Relaxed structures from a DFT study of interstitial B at the C core of the 90° Shockley partial in SiC (F-43m)

They can include metastable forms and reference structures, such as a clean host or a free molecule. Learned potentials proposed many of the starting structures, and made any amorphous part.

The defect in the dipole's cell (BC288Si288, net moment 1 μB), relaxed in r2SCAN:
577
Lattice="15.0888 -15.1411 0.0158 16.9147 15.1411 -0.0209 0 0 12.3218" pbc="T T T"
C 15.716 -12.928 0.015
Si 17.464 -12.287 0.015
C 12.058 -10.416 0.015
C 17.396 -10.401 0.009
Si 13.84 -9.779 0.013
C 8.443 -7.888 0.019
C 13.822 -7.884 0.008
Si 15.605 -7.256 0.006
C 15.638 -5.366 0.004
Si 22.67 -4.809 0.01
Si 6.601 -4.698 0.013
C 22.685 -2.949 0.006
C 27.847 -2.903 0.004
C 6.527 -2.806 0.008
Si 2.882 -2.198 0.014
Si 14.025 -2.198 0
C 2.629 -0.31 0.036
C 14.285 -0.314 0
Si 0.828 0.32 0.009
Si 6.056 0.36 0.018
C 16.274 2.211 -0.006
C 27.276 2.156 0.012
Si 23.543 2.74 0.048
Si 29.054 2.831 0.002
Si 12.822 2.903 -0.003
C 18.152 4.731 -0.002
C 23.552 4.672 0.021
C 12.866 4.77 0.002
Si 19.95 5.348 0.002
Si 25.353 5.322 0.007
Si 14.628 5.38 -0.001
C 9.339 7.248 -0.008
C 19.967 7.248 0.001
C 14.636 7.259 0.002
Si 11.1 7.866 0.014
Si 16.401 7.888 -0.002
Si 21.756 7.883 0.006
C 11.075 9.736 0.036
C 16.365 9.776 -0.004
C 21.732 9.786 -0.002
Si 12.826 10.364 0
Si 18.131 10.407 -0.006
C 18.038 12.297 -0.011
Si 14.484 12.914 -0.017
Si 24.417 -2.345 0.081
Si 10.91 0.504 0.137
C 24.559 -0.52 0.208
Si 8.813 0.507 1.166
B 25.549 -0.371 1.273
C 9.408 -2.734 1.449
C 20.034 -10.367 1.53
Si 16.509 -9.773 1.549
C 11.13 -7.889 1.549
C 16.488 -7.887 1.546
C 21.778 -7.878 1.534
Si 12.929 -7.255 1.549
Si 18.257 -7.255 1.542
Si 23.548 -7.283 1.545
C 12.961 -5.354 1.547
C 18.28 -5.375 1.541
C 7.549 -5.301 1.548
Si 20.052 -4.763 1.541
Si 9.365 -4.663 1.509
Si 14.765 -4.731 1.545
C 20.122 -2.881 1.538
C 14.869 -2.838 1.545
Si 11.333 -2.152 1.525
Si 16.684 -2.207 1.535
C 26.995 -0.451 1.522
C 22.095 -0.404 1.526
C 16.921 -0.32 1.521
Si 18.747 0.304 1.492
Si 30.211 0.313 1.531
C 3.266 2.228 1.537
C 13.644 2.222 1.537
C 18.957 2.193 1.523
C 8.449 2.321 1.466
Si 20.795 2.793 1.528
Si 4.987 2.904 1.518
Si 15.422 2.851 1.536
Si 10.2 2.95 1.522
C 15.494 4.738 1.538
C 20.847 4.701 1.538
C 26.25 4.656 1.546
C 10.22 4.8 1.534
Si 6.7 5.404 1.506
Si 11.988 5.389 1.539
Si 17.274 5.367 1.537
C 22.668 7.246 1.547
C 11.987 7.254 1.549
C 17.291 7.259 1.538
Si 13.748 7.878 1.542
Si 19.072 7.888 1.539
C 13.715 9.756 1.544
C 19.043 9.785 1.537
Si 15.467 10.398 1.537
Si 20.823 10.428 1.536
C 15.379 12.285 1.53
Si 17.121 12.93 1.529
C 16.915 14.821 1.526
C 13.064 -12.935 1.557
Si 14.825 -12.296 1.557
C 14.743 -10.407 1.552
Si 11.136 -9.806 1.557
Si 7.545 -7.236 1.56
C 23.541 -5.429 1.55
Si 25.284 -4.791 1.607
C 3.83 -2.816 1.558
Si 21.89 -2.291 1.551
Si 27.02 -2.33 1.573
Si 5.614 -2.146 1.57
C 5.345 -0.258 1.616
C 11.751 -0.3 1.586
Si 3.491 0.342 1.568
Si 13.493 0.329 1.555
C 24.38 2.101 1.642
Si 26.29 2.715 1.569
Si 22.656 5.32 1.561
C 25.251 -2.904 1.669
Si 23.816 0.242 1.953
C 9.09 -0.277 2.892
Si 8.6 -2.105 3.021
Si 21.281 0.256 3.043
Si 7.581 2.949 3.014
C 7.582 4.804 3.04
C 15.724 -12.927 3.097
Si 17.472 -12.287 3.097
C 12.062 -10.414 3.096
C 17.399 -10.403 3.089
Si 13.842 -9.778 3.092
Si 19.153 -9.761 3.081
C 8.442 -7.888 3.097
C 13.824 -7.885 3.088
C 19.131 -7.889 3.081
Si 15.606 -7.256 3.085
Si 20.894 -7.274 3.077
Si 10.236 -7.233 3.086
C 15.638 -5.368 3.083
C 20.898 -5.418 3.08
C 10.254 -5.305 3.072
Si 22.663 -4.841 3.087
Si 12.076 -4.705 3.087
Si 17.421 -4.739 3.081
Si 6.653 -4.641 3.094
C 22.661 -3.016 3.085
C 17.516 -2.852 3.078
C 27.872 -2.907 3.117
C 12.158 -2.806 3.095
C 6.648 -2.672 3.093
Si 2.875 -2.2 3.093
Si 14.014 -2.191 3.088
Si 19.301 -2.231 3.076
C 2.639 -0.309 3.093
C 14.284 -0.307 3.108
C 19.5 -0.343 3.062
C 29.407 -0.328 3.088
Si 0.843 0.322 3.083
Si 10.861 0.348 3.089
Si 16.09 0.323 3.08
Si 27.604 0.287 3.089
C 21.652 2.146 3.095
C 11.014 2.239 3.057
C 16.28 2.211 3.073
C 27.282 2.169 3.091
C 5.826 2.352 3.07
Si 18.082 2.838 3.067
Si 29.059 2.834 3.076
Si 12.787 2.858 3.072
C 12.845 4.74 3.078
C 18.157 4.733 3.074
C 23.547 4.677 3.125
Si 25.355 5.323 3.09
Si 9.344 5.405 3.069
Si 14.618 5.365 3.077
Si 19.956 5.354 3.077
C 14.629 7.248 3.081
C 9.339 7.26 3.076
C 19.977 7.261 3.077
Si 11.104 7.865 3.09
Si 16.397 7.883 3.079
Si 21.772 7.901 3.083
C 11.087 9.727 3.109
C 16.363 9.771 3.077
C 21.763 9.826 3.076
Si 12.836 10.36 3.096
Si 18.128 10.405 3.076
C 18.034 12.295 3.071
Si 14.498 12.919 3.079
Si 6.019 0.501 3.217
Si 23.535 2.753 3.18
Si 24.329 -2.305 3.262
C 23.742 -0.5 3.82
Si 8.11 0.511 4.251
C 22.236 -0.508 4.441
C 8.44 2.322 4.549
C 13.061 -12.933 4.642
Si 14.825 -12.295 4.639
C 14.742 -10.406 4.633
C 20.033 -10.364 4.63
Si 11.154 -9.779 4.635
Si 16.509 -9.773 4.629
C 11.14 -7.873 4.626
C 16.488 -7.888 4.626
C 21.778 -7.879 4.617
Si 18.257 -7.257 4.621
Si 23.547 -7.28 4.632
Si 7.543 -7.235 4.637
Si 12.934 -7.248 4.626
C 12.966 -5.353 4.622
C 18.279 -5.38 4.621
C 23.543 -5.425 4.636
C 7.549 -5.304 4.634
Si 20.05 -4.772 4.619
Si 9.362 -4.665 4.624
Si 14.767 -4.731 4.623
C 20.113 -2.902 4.618
C 3.813 -2.834 4.628
C 14.872 -2.842 4.622
C 9.4 -2.736 4.619
Si 21.879 -2.336 4.612
Si 26.966 -2.269 4.635
Si 11.29 -2.154 4.65
Si 16.68 -2.206 4.618
Si 5.58 -2.147 4.631
C 26.756 -0.378 4.567
C 16.911 -0.32 4.619
Si 13.428 0.341 4.644
Si 18.705 0.313 4.603
Si 30.227 0.315 4.621
C 3.26 2.228 4.627
C 13.632 2.224 4.617
C 18.938 2.203 4.612
Si 15.419 2.847 4.613
Si 20.767 2.818 4.615
Si 26.354 2.811 4.646
Si 4.983 2.909 4.622
Si 10.195 2.904 4.595
C 15.491 4.736 4.617
C 20.836 4.719 4.622
C 26.285 4.713 4.626
C 10.216 4.771 4.604
Si 22.645 5.339 4.644
Si 6.701 5.402 4.592
Si 11.982 5.377 4.619
Si 17.273 5.364 4.615
C 11.985 7.246 4.627
C 17.289 7.255 4.618
C 22.663 7.257 4.628
Si 13.749 7.869 4.624
Si 19.07 7.884 4.618
C 13.721 9.742 4.628
C 19.039 9.778 4.615
Si 15.47 10.394 4.621
Si 20.818 10.419 4.615
C 15.387 12.281 4.618
Si 17.129 12.929 4.616
C 16.939 14.823 4.615
Si 25.297 -4.812 4.669
C 25.277 -2.958 4.715
C 5.172 -0.285 4.685
C 11.568 -0.268 4.693
Si 3.43 0.333 4.653
C 24.571 2.149 4.732
Si 24.991 0.266 4.948
C 7.83 -0.285 5.96
Si 21.455 0.257 6.039
Si 19.314 -2.223 6.147
Si 8.32 -2.139 6.094
C 19.59 -0.339 6.099
C 29.376 -0.339 6.146
Si 27.573 0.261 6.11
C 21.678 2.157 6.129
C 5.878 2.255 6.146
Si 7.59 2.935 6.101
C 7.58 4.79 6.126
Si 9.345 5.388 6.143
C 15.722 -12.927 6.182
Si 17.468 -12.284 6.178
C 12.058 -10.414 6.177
C 17.399 -10.397 6.171
Si 13.84 -9.778 6.174
Si 19.151 -9.743 6.163
C 8.442 -7.883 6.179
C 13.822 -7.883 6.169
C 19.136 -7.87 6.162
Si 15.606 -7.255 6.167
Si 20.905 -7.256 6.158
Si 10.239 -7.241 6.166
C 15.637 -5.365 6.165
C 20.923 -5.383 6.161
C 10.268 -5.329 6.152
Si 22.696 -4.788 6.175
Si 6.601 -4.697 6.173
Si 12.085 -4.716 6.162
Si 17.423 -4.736 6.161
C 22.747 -2.905 6.172
C 27.85 -2.914 6.171
C 6.528 -2.806 6.169
C 12.187 -2.824 6.16
C 17.52 -2.848 6.158
Si 2.885 -2.198 6.18
Si 14.022 -2.197 6.162
C 2.638 -0.31 6.206
C 14.28 -0.313 6.163
Si 0.841 0.322 6.186
Si 16.075 0.323 6.151
Si 6.058 0.36 6.18
C 16.271 2.212 6.156
C 27.277 2.157 6.177
C 11.07 2.348 6.151
Si 18.073 2.843 6.151
Si 23.539 2.759 6.211
Si 29.054 2.83 6.166
Si 12.822 2.902 6.157
C 18.15 4.733 6.158
C 23.546 4.684 6.182
C 12.865 4.769 6.16
Si 25.351 5.33 6.166
Si 14.629 5.379 6.16
Si 19.948 5.353 6.162
C 9.34 7.243 6.151
C 14.636 7.256 6.164
C 19.966 7.251 6.161
Si 11.103 7.857 6.17
Si 16.402 7.886 6.16
Si 21.756 7.886 6.166
C 11.08 9.72 6.192
C 16.367 9.772 6.161
C 21.732 9.787 6.158
Si 12.828 10.357 6.164
Si 18.133 10.405 6.158
C 18.042 12.294 6.157
Si 14.479 12.907 6.153
Si 24.518 -2.318 6.308
Si 10.911 0.503 6.297
C 25.057 -0.497 6.748
Si 8.814 0.506 7.327
C 26.586 -0.493 7.498
C 9.408 -2.734 7.61
C 22.129 -0.384 7.612
C 8.449 2.319 7.627
C 13.061 -12.936 7.719
Si 14.823 -12.296 7.719
C 14.741 -10.407 7.713
C 20.034 -10.368 7.691
Si 11.132 -9.805 7.716
Si 16.509 -9.772 7.71
C 11.128 -7.888 7.71
C 16.489 -7.886 7.706
C 21.775 -7.884 7.695
Si 12.927 -7.255 7.71
Si 18.259 -7.253 7.703
Si 23.545 -7.296 7.704
Si 7.544 -7.233 7.721
C 23.539 -5.45 7.709
C 12.961 -5.354 7.708
C 18.285 -5.371 7.7
C 7.549 -5.299 7.71
Si 20.059 -4.756 7.699
Si 9.365 -4.662 7.67
Si 14.764 -4.73 7.706
C 20.133 -2.873 7.69
C 3.832 -2.817 7.721
C 14.867 -2.837 7.706
Si 21.906 -2.274 7.694
Si 26.961 -2.329 7.715
Si 11.332 -2.151 7.687
Si 16.681 -2.205 7.697
Si 5.616 -2.147 7.732
C 11.751 -0.299 7.749
C 16.916 -0.319 7.686
Si 3.498 0.342 7.733
Si 13.492 0.33 7.719
Si 18.737 0.31 7.656
Si 30.185 0.311 7.69
C 3.269 2.227 7.7
C 13.643 2.222 7.699
C 18.952 2.199 7.685
Si 26.268 2.724 7.713
Si 20.787 2.804 7.687
Si 4.988 2.903 7.679
Si 10.2 2.948 7.683
Si 15.421 2.851 7.699
C 15.493 4.738 7.7
C 20.843 4.709 7.699
C 26.243 4.664 7.702
C 10.22 4.797 7.695
Si 22.651 5.33 7.721
Si 6.699 5.401 7.666
Si 11.988 5.384 7.7
Si 17.274 5.367 7.7
C 11.987 7.247 7.71
C 17.291 7.258 7.701
C 22.666 7.252 7.708
Si 13.747 7.875 7.705
Si 19.072 7.888 7.701
C 13.713 9.753 7.709
C 19.045 9.783 7.7
Si 15.465 10.394 7.7
Si 20.825 10.427 7.699
C 15.375 12.28 7.694
Si 17.116 12.928 7.693
C 16.9 14.82 7.691
Si 25.288 -4.841 7.769
C 25.26 -3.001 7.846
C 5.35 -0.259 7.779
C 24.373 2.109 7.795
Si 23.879 0.234 7.961
C 9.09 -0.278 9.053
Si 27.41 0.263 9.147
C 17.398 -10.404 9.249
Si 19.151 -9.762 9.242
C 13.821 -7.889 9.248
C 19.129 -7.891 9.241
Si 15.605 -7.258 9.245
Si 20.892 -7.277 9.236
Si 10.235 -7.233 9.247
C 15.638 -5.368 9.243
C 20.895 -5.421 9.238
C 10.254 -5.304 9.233
Si 22.661 -4.852 9.239
Si 12.076 -4.705 9.248
Si 17.423 -4.737 9.24
C 22.662 -3.029 9.226
C 17.521 -2.85 9.235
Si 14.015 -2.191 9.25
Si 19.309 -2.226 9.227
Si 8.6 -2.105 9.183
C 19.53 -0.338 9.208
C 29.288 -0.336 9.189
Si 0.84 0.322 9.237
Si 16.093 0.323 9.246
Si 21.325 0.262 9.158
C 11.013 2.239 9.219
C 16.28 2.212 9.237
C 21.652 2.152 9.246
C 27.248 2.161 9.229
C 5.827 2.35 9.231
Si 18.083 2.839 9.232
Si 29.038 2.819 9.228
Si 7.581 2.947 9.176
Si 12.787 2.858 9.235
C 12.844 4.74 9.241
C 18.157 4.733 9.237
C 7.581 4.801 9.201
Si 25.351 5.325 9.248
Si 9.343 5.4 9.23
Si 14.617 5.365 9.24
Si 19.956 5.354 9.241
C 14.628 7.247 9.243
C 9.337 7.252 9.237
C 19.978 7.26 9.241
Si 16.397 7.881 9.241
Si 21.772 7.902 9.246
C 16.362 9.769 9.239
C 21.764 9.825 9.238
Si 18.128 10.403 9.237
C 18.033 12.292 9.23
Si 14.465 12.916 9.225
C 15.723 -12.928 9.256
Si 17.471 -12.287 9.257
C 12.052 -10.423 9.253
Si 13.836 -9.783 9.251
C 8.442 -7.887 9.258
Si 6.653 -4.641 9.257
C 27.841 -2.897 9.269
C 12.158 -2.806 9.257
C 6.649 -2.673 9.256
Si 2.874 -2.201 9.254
C 2.637 -0.309 9.252
C 14.286 -0.307 9.272
Si 10.861 0.348 9.251
Si 23.525 2.765 9.321
C 23.543 4.685 9.279
Si 11.105 7.849 9.255
C 11.087 9.701 9.278
Si 12.823 10.363 9.253
Si 24.342 -2.348 9.373
Si 6.021 0.5 9.38
C 23.823 -0.516 9.737
Si 8.11 0.511 10.414
C 22.295 -0.518 10.525
Si 21.887 -2.342 10.746
C 26.72 -0.367 10.741
Si 30.184 0.312 10.735
C 8.441 2.322 10.711
C 16.912 14.823 10.748
C 13.047 -12.937 10.789
Si 14.816 -12.3 10.794
C 14.737 -10.41 10.793
C 20.031 -10.366 10.791
Si 11.151 -9.783 10.794
Si 16.506 -9.776 10.789
C 11.139 -7.876 10.786
C 16.485 -7.89 10.786
C 21.774 -7.884 10.778
Si 12.933 -7.25 10.787
Si 18.255 -7.258 10.781
Si 23.543 -7.286 10.791
Si 7.543 -7.237 10.8
C 12.967 -5.354 10.783
C 18.277 -5.38 10.78
C 23.533 -5.433 10.795
C 7.549 -5.305 10.796
Si 20.049 -4.773 10.776
Si 25.288 -4.824 10.825
Si 9.363 -4.666 10.785
Si 14.769 -4.731 10.783
C 20.116 -2.898 10.768
C 3.812 -2.835 10.788
C 14.876 -2.842 10.782
C 9.4 -2.737 10.781
Si 26.938 -2.263 10.796
Si 11.29 -2.154 10.811
Si 16.688 -2.206 10.778
Si 5.579 -2.148 10.792
C 5.171 -0.285 10.845
C 16.93 -0.321 10.779
Si 3.429 0.333 10.811
Si 13.428 0.342 10.807
Si 18.735 0.31 10.76
C 3.259 2.227 10.787
C 13.632 2.224 10.779
C 18.945 2.2 10.774
Si 15.419 2.848 10.775
Si 20.774 2.809 10.776
Si 26.341 2.804 10.797
Si 4.982 2.908 10.782
Si 10.195 2.905 10.758
C 15.491 4.736 10.779
C 20.84 4.712 10.785
C 26.281 4.707 10.785
C 10.216 4.771 10.767
Si 22.648 5.336 10.805
Si 6.699 5.398 10.752
Si 11.982 5.376 10.784
Si 17.274 5.363 10.778
C 11.984 7.244 10.795
C 17.289 7.254 10.78
C 22.664 7.254 10.79
Si 13.746 7.871 10.785
Si 19.071 7.883 10.781
C 13.715 9.748 10.786
C 19.039 9.777 10.776
Si 15.465 10.397 10.777
Si 20.818 10.418 10.777
C 15.376 12.285 10.766
Si 17.119 12.93 10.766
C 25.252 -2.972 10.861
C 11.569 -0.268 10.855
Si 24.909 0.274 10.946
C 24.551 2.152 10.859
C 7.829 -0.285 12.122
Si 21.521 0.241 12.205
Si 27.624 0.276 12.25
Si 19.148 -9.747 12.323
C 19.13 -7.877 12.323
Si 20.897 -7.264 12.318
Si 10.24 -7.244 12.327
C 20.905 -5.399 12.322
C 10.269 -5.331 12.313
Si 12.086 -4.716 12.323
Si 17.424 -4.737 12.322
C 12.188 -2.825 12.321
C 17.526 -2.849 12.318
Si 19.324 -2.227 12.306
Si 8.32 -2.139 12.255
C 19.626 -0.346 12.258
C 29.41 -0.333 12.285
Si 16.083 0.322 12.308
C 21.693 2.142 12.292
C 5.878 2.256 12.307
C 11.07 2.349 12.313
Si 18.077 2.839 12.312
Si 7.59 2.936 12.263
C 7.58 4.792 12.287
Si 9.345 5.392 12.305
